Crystal & Space group & Theory & Remark & Highest Γ-point phonon frequency [1/cm] \\
\hline
ordered ZnS0.2Te0.8 & I-4, #82 & r2SCAN & without LO-TO splitting & 281 \\